* Al4SSeTe2 [Pm]: PBE mass density 3.371 g/cm3, mean NN distance 2.502 Å, lattice constant a 6.155 Å, cell length b 3.978 Å, length of lattice vector c 9.540 Å, cell angle beta (conventional cell) 90.90 deg
* IrCoAl2 intermetallic [P4/mmm]: PBE mass density 9.965 g/cm3, mean NN distance 2.522 Å, lattice constant a 2.950 Å, length of lattice vector c 5.841 Å, mean distance d_avg of the 14 nearest atoms from the Ir site 2.744 Å